{"formula": "Ta2S5", "sg": "C2/m, monoclinic", "xc": "DFT-r2SCAN", "average nearest-neighbor distance at the 2-coordinate S site [angstrom]": 2.359}
{"formula": "ordered Si0.5Ge0.5S2", "sg": "P21, monoclinic", "xc": "DFT-PBE", "average nearest-neighbor distance at the 2-coordinate S site [angstrom]": 2.209}